Within PBEsol, substitutional Pt on the Pd site (4-fold site) in Ca₂MgPd₃As₄ (space group #115) (1 in every 12 substituted) is found to have a substitution energy of 0.1 eV. V₂GeO₆(100) (space group #12) (thickness t = 13.8 Å) was studied in r²SCAN, where its E_vac − EF equals 6.2 eV.